DFT results

PBEsol run on NbW2Si6 (C222) finished: largest Si–ligand distance in the first coordination shell = 2.733 angstrom
revPBE run on Sr2OI2 (Cmmm) finished: average electron effective mass = 0.67 m_0